Computed values

Within PBEsol ΔSCF on r2SCAN+rVV10 geometries, a surface Ti atom (bonded to 2 H and 8 Si, and to B of the adsorbate; 0.1 Å above the adsorbate-free surface's top heavy atom) beside reacted B2H6 (rearranged) on bare (001) surface of C54-TiSi2 (coverage = 0.64/nm2) (remark: its lab check passed, but had no case like this; the thin slab distorts; the surface is metastable, as it has a lower form; other products may be lower) is found to have a ΔBE(Ti 2p3/2) vs. the substrate peak of 0.72 eV.
Within PBEsol ΔSCF on r2SCAN+rVV10 geometries, a surface Ti atom (bonded to 5 N, and to Si of the adsorbate; 0.1 Å below the adsorbate-free surface's top heavy atom) beside reacted SiHCl3 (split into Cl2HSi (on Ti) and Cl (on Ti)) on clean TiN(100) surface (coverage = 0.86/nm2) (remark: its lab check passed, but had no case like this; other products may be lower) is found to have a ΔBE(Ti 2p3/2) vs. the substrate peak of -0.04 eV.
A surface Ti atom (bonded to 5 O, and to Cl of the adsorbate; 0.7 Å below the adsorbate-free surface's top heavy atom; one of 3 alike) beside the adsorbed product of the step MoO2Cl* → MoO2* + Cl* (earlier: MoO2Cl2 dissociates at its bond to Cl) on clean anatase-TiO2(101) slab (coverage = 0.86/nm2) was studied in PBEsol ΔSCF on r2SCAN+rVV10 geometries (remark: its lab check passed, but had no case like this; the product may have lower forms; less sure for a transition metal in a compound), where its ΔBE(Ti 2p3/2) vs. the substrate peak equals 0.07 eV.
A Ti atom (bonded to 4 F) of gaseous titanium tetrafluoride (TiF4) (isolated molecule) was studied in r2SCAN ΔSCF on r2SCAN+rVV10 geometries (remark: less sure for a transition metal in a compound), where its Ti 2p3/2 binding energy shift relative to Ti bonded to 4 Cl in gas-phase TiCl4 equals 2.41 eV, its initial-state term of ΔEB(Ti 2p3/2) relative to Ti attached to 4 Cl in TiCl4 gas equals 0.50 eV and its screening contribution to the Ti 2p3/2 binding energy shift with respect to Ti bound to 4 Cl atoms in gaseous TiCl4 equals 1.91 eV.
Within r2SCAN ΔSCF on r2SCAN+rVV10 geometries, a Ti atom (in C6H18N3Ti; bonded to 3 N, and to 2 O of the surface) of the adsorbed product of the step Ti(NMe2)4 → Ti(NMe2)3* + NMe2* on Ru(0001)-(2×2) with 0.25 ML of O in hcp sites (coverage = 0.99/nm2) (remark: not checked against measurements; the product may have lower forms; less sure for a transition metal in a compound) is found to have a core-level Ti 2p3/2 binding-energy shift (relative to Ti bonded to 4 N in gaseous Ti(NMe2)4, after adding the adsorbate-free surface's work function) of 0.03 eV, an initial-state part of the Ti 2p3/2 shift (relative to Ti bonded to 4 N in gaseous Ti(NMe2)4, after adding the adsorbate-free surface's work function) of 2.55 eV and a final-state (screening) part of the Ti 2p3/2 shift (relative to Ti bonded to 4 N in gaseous Ti(NMe2)4, after adding the adsorbate-free surface's work function) of -2.52 eV.
Within PBEsol ΔSCF on r2SCAN+rVV10 geometries, a Ti atom (in I2Ti; bonded to 2 I, and to 4 Ir of the surface) of reacted TiI4 (split into I2Ti (on Ir) and 2 × I (on Ir)) on adsorbate-free Ir (111) facet (coverage = 0.98/nm2) (remark: not checked against measurements; other products may be lower; less sure for a transition metal in a compound) is found to have a core-level Ti 2p3/2 binding-energy shift (relative to Ti bonded to 4 I in gaseous titanium tetraiodide, after adding the adsorbate-free surface's work function) of -2.83 eV.
A Ti atom (bonded to 4 Cl, and to 2 O of the surface) of intact adsorbed TiCl4 on amorphous Al2O3 with 7.2 OH per nm² (coverage 0.90 per nm²) was studied in HSE06 ΔSCF on r2SCAN+rVV10 geometries (remark: not checked against measurements; one small patch, and a learned potential made the glass; the surface is metastable, as it has a lower form; less sure, as electrons probably drifted into a level that the hole pulls down; less sure for a transition metal in a compound), where its Ti 2p3/2 binding energy shift relative to Ti bonded to 4 Cl in gas-phase TiCl4 equals -1.55 eV.
A Ti atom (bonded to 4 N) of gaseous tetrakis(diethylamido)titanium (Ti(NEt2)4) (isolated molecule) was studied in PBEsol ΔSCF on r2SCAN+rVV10 geometries (remark: less sure for a transition metal in a compound), where its Ti 2p3/2 binding energy shift relative to Ti bonded to 4 Cl in gas-phase TiCl4 equals -4.42 eV.